crystal & symmetry & theory & result \\
\hline
Ag2Cl6NaTl & R3 & r²SCAN+rVV10 & hole mass (in the ab plane) 3.1 m_e; hole mass (along c) 2.4 m_e \\
CdRb2S8U3 & R3m & r²SCAN+rVV10 & hole mass (in the ab plane) 14 m_e \\
C9H13N5O5 & P2_1 & r²SCAN+rVV10 & hole mass (along c) 12 m_e; hole mass (along b) 38 m_e \\
Ba8F2OSb4 & I4/mmm & r²SCAN+rVV10 & hole mass (in the ab plane) 0.30 m_e; hole mass (along c) 5.0 m_e \\